DFT (r2SCAN) gives KMoO$_3$ (Cmcm) a mean atomic volume of 13.5 A^3/atom.